Calculated properties

Compound & Space group & Case & Method & Calculated band gap [eV] \\
\hline
ordered SbGaS$_{0.5}$Se$_{2.5}$ & Cm, no. 8 & uniaxial [001] strain of +1.5%, laterally clamped & r²SCAN+D3(BJ) & 0.42 \\
C$_2$H$_4$N$_2$O$_2$ & P2$_1$/c, no. 14 & at 1.5 GPa & HSE06+D3 & 4.86 \\
Rb$_2$SrF$_2$I$_2$ & I4/mmm, no. 139 & using the Rb$_2$CaF$_2$I$_2$ cell parameters & OFR2 & 4.35 \\
La2SnBr2 & R-3m & -2% biaxial strain in the (0001) plane & HSE12 & 0.52 \\